1. ClF adsorbed on the clean Cu(111) surface, coverage 1.14 per nm², reacted: split into F (on Cu) and Cl (on Cu), 1 Cl-F bond opened: r2SCAN+rVV10 total Bader charge on the initial adsorbate atoms -1.25 e, Φ(with adsorbate) − Φ(without adsorbate) 0.24 eV
2. MoOCl4 adsorbed on bare Ru(0001), coverage 0.99 per nm², reacted: split into MoOCl (on Ru) and 3 × Cl (on Ru), 3 Mo-Cl bonds opened: r2SCAN+rVV10 total Bader charge on the initial adsorbate atoms -1.46 e, Φ(with adsorbate) − Φ(without adsorbate) 0.05 eV